Relaxed structures from a DFT study of cleavage through a sheet of S on Rh sites in the (111) plane of Rh (Fm-3m); 4.0 S per nm² or 1 per 4 primitive cells of the plane, neutral cell, cut between atomic planes 2.19 Å apart

They can include metastable forms, forms that only their symmetry keeps from distorting, and reference structures, such as a clean host or a free molecule. Many lattices were held, and may come from another functional. Learned potentials proposed many of the starting structures, and made any amorphous part.

A slab (27 Rh and 1 S atoms), relaxed in r2SCAN with the first 4 atoms held:
28
Lattice="5.3743 0 0 2.6871 4.6543 0 0 0 25.7" pbc="T T F"
Rh 1.344 0.776 12.832
Rh 4.031 0.776 12.832
Rh 2.687 3.103 12.832
Rh 5.374 3.103 12.832
Rh 1.34 0.783 6.297
Rh 4.025 0.781 6.297
Rh 2.68 3.112 6.297
Rh 5.37 3.113 6.3
Rh 2.681 1.561 8.44
Rh 5.365 1.563 8.445
Rh 4.025 3.888 8.443
Rh 6.712 3.889 8.441
Rh 2.685 0.004 10.619
Rh 5.372 0.007 10.621
Rh 4.022 2.335 10.627
Rh 6.715 2.333 10.62
Rh 2.672 1.549 15.047
Rh 5.362 1.561 15.031
Rh 4.018 3.887 15.047
Rh 6.698 3.891 15.009
Rh 4.026 2.332 17.192
Rh 6.675 2.363 17.18
Rh 8.046 4.646 17.186
Rh 2.619 0.06 17.316
Rh 4.38 0.749 19.426
Rh 2.689 2.909 19.374
Rh 5.398 3.125 19.396
S 2.124 0.689 19.526

A periodic cell of the crystal with a sheet of the guest (Rh27S), relaxed in r2SCAN:
{"group": "R-3m", "cell": {"a": 5.374, "c": 46.138}, "sites": [["Rh", "6c", 0, 0, 0.143], ["Rh", "6c", 0, 0, 0.2859], ["Rh", "6c", 0, 0, 0.4288], ["Rh", "9e", 0, 0.5, 0], ["Rh", "18h", 0, 0.5, 0.2857], ["Rh", "18h", 0.0001, 0.5, 0.5714], ["Rh", "18h", 0.0003, 0.5001, 0.1428], ["S", "3a", 0, 0, 0]]}

A periodic cell of the crystal with a sheet of the guest (Rh27S), relaxed in r2SCAN:
{"group": "C2", "cell": {"a": 9.309, "b": 5.374, "c": 15.739, "beta": 101.37}, "sites": [["Rh", "2a", 0, 0.559, 0], ["Rh", "4c", 0.0321, 0.2607, 0.8582], ["Rh", "4c", 0.0356, 0.7638, 0.8545], ["Rh", "4c", 0.0702, 0.5158, 0.712], ["Rh", "4c", 0.071, 0.0159, 0.7142], ["Rh", "4c", 0.1068, 0.2686, 0.5714], ["Rh", "4c", 0.1073, 0.7687, 0.5709], ["Rh", "4c", 0.1424, 0.5178, 0.4283], ["Rh", "4c", 0.143, 0.0175, 0.4289], ["Rh", "4c", 0.1792, 0.2648, 0.2864], ["Rh", "4c", 0.1793, 0.7652, 0.2864], ["Rh", "4c", 0.2161, 0.516, 0.144], ["Rh", "4c", 0.2184, 0.0111, 0.1452], ["Rh", "4c", 0.2438, 0.2649, 0.0016], ["S", "2a", 0, 0.1413, 0]]}
